We ran B2GP-PLYP-D3(BJ)//ωB97X-D3(BJ) on dissociative ionization of gas-phase AsClBr2 by electron impact to give AsBr2⁺ + Cl + 2e⁻ (remark: not checked against measurements) and found that its thermochemical threshold energy at 0 K is 11.40 eV.
We ran ωB97M-V//ωB97X-D3(BJ) on the gas-phase dissociative ionization e⁻ + MoCl2(CO)3 → MoCl2(CO)2⁺ + CO + 2 e⁻ (remark: not checked against measurements; far from the other functionals; a ground state's spin is unsure) and found that its thermochemical threshold energy at 0 K is 9.06 eV.
When the gas-phase dissociative ionization e⁻ + ZrCp2Cl2 → ZrCpCl2 + Cp⁺ + 2 e⁻ is calculated with r2SCAN-D4//ωB97X-D3(BJ) (remark: not checked against measurements), the thermochemical threshold energy at 0 K is 11.73 eV.
When the gas-phase dissociative ionization e⁻ + Ti(NMe2) → Ti + NMe2⁺ + 2 e⁻ is calculated with ωB97M-V//ωB97X-D3(BJ) (remark: not checked against measurements; a ground state's spin is unsure; the ion is taken intact, though it has a lower isomer), the thermochemical threshold energy at 0 K is 11.50 eV.
When the gas-phase dipolar dissociation e⁻ + Ir(CO)$_3$(NO) → Ir(CO)$_3$⁻ + NO⁺ + e⁻ is calculated with PBE0-D3(BJ)//ωB97X-D3(BJ) (remark: not checked against measurements), the thermochemical threshold energy at 0 K is 9.02 eV.
When the gas-phase dissociative ionization e⁻ + Si(iBu)Cl3 → SiCl3 + iBu⁺ (rearranged) + 2 e⁻ is calculated with PBE0-D3(BJ)//ωB97X-D3(BJ) (remark: not checked against measurements), the thermochemical threshold energy at 0 K is 10.16 eV.
We ran PBE0-D3(BJ)//ωB97X-D3(BJ) on the gas-phase dissociative ionization e⁻ + GaMe2(StBu) → GaMe2⁺ + StBu + 2 e⁻ (remark: not checked against measurements) and found that its thermochemical threshold energy at 0 K is 9.46 eV.
When the gas-phase ion-pair formation e⁻ + AlH2(OiPr) → AlH(OiPr)⁺ + H⁻ + e⁻ is calculated with CCSD(T)//ωB97X-D3(BJ) (remark: not checked against measurements), the thermochemical threshold energy at 0 K is 9.54 eV.